{"compound": "monoclinic HfO2", "space_group": "P21/c", "system": "Al on Hf's site next to Al on Hf's site", "method": "HSE06", "remark": "the host may rearrange around Al_Hf–Al_Hf(+2); a lower state of Al_Hf–Al_Hf(+2) may be missing", "transition level above valence band (+2/0) [eV]": 0.62, "transition level below conduction band (+2/0) [eV]": 5.07}